Calculated properties

Q: What does r2SCAN+rVV10//rev-vdW-DF2 give for the decomposition of surface-bound CCH₂CHCCCH₂CHC to surface-bound CCHCH₂CCCHCHC and hydrogen adatom on Ir(111) (remark: not checked against measurements)?
A: The reaction energy (each species adsorbed separately) is -0.20 eV.

Q: What does HSE06 on r2SCAN geometries give for an H atom (neighbours Ga at 1.54 Å (which has 3 O); nearest O at 2.50 and 2.73 Å) at interstitial H (charge -1; as H on metal; nearest metals Ga at 1.5 Å, Ga at 2.5 Å, Ga at 2.6 Å, Zn at 3.2 Å and Ga at 3.4 Å) in amorphous InGaZnO4 of low density (5.53 g/cm³) (remark: such values missed their lab check, which had only other elements; a learned potential made the glass; usually not the lowest form at this charge; includes a lasting rearrangement of the glass)?
A: The quadrupole coupling C_Q of ²H is 0.087 MHz and the field-gradient asymmetry η is 0.08.

Q: What does r2SCAN give for a metal with a share of the trapped electrons at interstitial H (charge -1; with two electrons trapped on metals) in amorphous ternary oxide containing indium and zinc in a mole ratio of 1 to 5 (remark: such values missed their lab check, which had only other elements; a learned potential made the glass; most sites may ionize in a larger cell; some sites include a lasting rearrangement of the glass; most sites are probably less stable than at charge +1)?
A: The size of the quadrupole coupling C_Q of ¹¹⁵In (mean over 5 sites where that is In) is 233 MHz, the size of the quadrupole coupling C_Q of ¹¹⁵In (lowest of 5 sites where that is In) is 115 MHz, the size of the quadrupole coupling C_Q of ¹¹⁵In (highest of 5 sites where that is In) is 322 MHz and the scatter (1σ) of the size of the quadrupole coupling C_Q of ¹¹⁵In (over 5 sites where that is In) is 97 MHz.

Q: What does r2SCAN give for wurtzite AlN alloyed with B at 6.25% of the cation sites (unstressed, disorder represented by a single Al₄₅B₃N₄₈ quasirandom cell) (remark: not checked against measurements)?
A: The lattice constant a is 3.075 Å and the lattice constant c is 4.931 Å.

Task: estimate the ωB97M-V//ωB97X-D3(BJ) result for the gas-phase dissociative ionization e⁻ + Pd(allyl)2 → Pd(allyl) + allyl⁺ + 2 e⁻ (remark: not checked against measurements).
Answer: thermochemical threshold energy at 0 K 10.88 eV

Task: estimate the ωB97M-V//r2SCAN+rVV10 result for C2H4 adsorbed on AlN(0001), with NH2 on three in four of the top Al atoms and NH3 on the rest (coverage 1.00 per nm², intact) (remark: not checked against measurements; the slab has an unscreened polarization field).
Answer: adsorption energy (negative if bound) -0.23 eV

Q: What does HSE06 on r2SCAN geometries give for an In atom (bonded to 5 O; to 6 O without the defect; 2.35 Å from the defect) at an O vacancy (charge +2; the missing O was bonded to 4 In; nearest metals In at 2.3 Å, In at 2.3 Å, In at 2.3 Å, In at 2.5 Å and In at 3.3 Å) in amorphous ternary oxide containing indium and zinc in a mole ratio of 1 to 1 (remark: such values missed their lab check, which had only other elements; a learned potential made the glass; the structure isn't a minimum in HSE06; includes a lasting rearrangement of the glass)?
A: The quadrupole coupling C_Q of ¹¹⁵In is 293 MHz.

Task: estimate the rev-vdW-DF2//r2SCAN+rVV10 result for the reaction N-H* + MoOF4 → N-MoOF3* + HF at a full inhibitor layer of acetylacetone (enol) (bound by Hacac + NH2* → C5H7O2* + NH3; 3.4 per nm²) on NH₂/NH-terminated amorphous Si₃N₄ (4.3 NH₂/nm², 4.3 NH/nm²) (1.16 nm² supercell) (remark: not checked against measurements; its edge-sharing tetrahedra may be unusually reactive; one patch of a glass that a learned potential made; the slab has a lower form).
Answer: reaction energy (from the separated reactants to the adsorbed products) 0.61 eV and reaction energy (from the separated reactants to the separated products) 0.87 eV

Task: estimate the r2SCAN result for a free-standing 0.37 nm thick (10-10) film of NbSi2 (P6222) (5 atomic layers, both faces Si-terminated and cut 0.66 Å above the next Si layer, 300 K, current along [1-210]) (remark: not checked against measurements).
Answer: ballistic conductance per width (Fermi level shifted by -0.2 eV) 2.68 G₀/nm, ballistic conductance per width (Fermi level shifted by -0.1 eV) 2.27 G₀/nm, ballistic conductance per width (Fermi level shifted by +0.1 eV) 3.35 G₀/nm and ballistic conductance per width (Fermi level shifted by +0.2 eV) 3.36 G₀/nm

Q: What does r2SCAN give for Cl at the Σ11 symmetric tilt grain boundary of bcc Mo with boundary plane (113) and tilt axis [11̄0] (1 solute atom per 0.99 nm²) (remark: not checked against measurements)?
A: The free-surface segregation energy from a substitutional site in bulk Mo (negative if bound) (solute at its most stable site on either fracture surface) is -6.69 eV.

Task: estimate the transition-state theory on r2SCAN+rVV10 result for the reaction O-H* + MoO2Cl2 → O-MoO2Cl* + HCl (first ligand exchange) on Si(100)-(2×1) with each dimer carrying OH on one atom and H on the other, OH always on the same side of the row (1.18 nm² surface cell) (remark: this method missed its lab check on barriers).
Answer: log10 of the rate of crossing the barrier in s⁻¹ (from the gas at 1 Torr, per free site, 100 °C) 4.0, log10 of the rate of crossing the barrier in s⁻¹ (from the gas at 1 Torr, per free site, 200 °C) 3.2, log10 of the rate of crossing the barrier in s⁻¹ (from the gas at 1 Torr, per free site, 300 °C) 2.6, log10 of the rate of crossing the barrier in s⁻¹ (from the gas at 1 Torr, per free site, 400 °C) 2.3, log10 of the rate constant of crossing the barrier in s⁻¹ (from the adsorbed state, 100 °C) 5.1 and log10 of the rate constant of crossing the barrier in s⁻¹ (from the adsorbed state, 200 °C) 6.7

Q: What does r2SCAN+rVV10 give for single Na atom on unsupported 1H-phase MoSe₂ monolayer with a Mo vacancy and three of the Se atoms bonded to it also missing, cut from the upper face (at its adsorption site for approach from above)?
A: The Bader charge of Na is 0.88 e, the Hirshfeld moment of Na is 0.01 μB, the net spin moment is 1 μB, the shortest Na-Se distance is 3.05 Å and the shortest Na-Mo distance is 3.25 Å.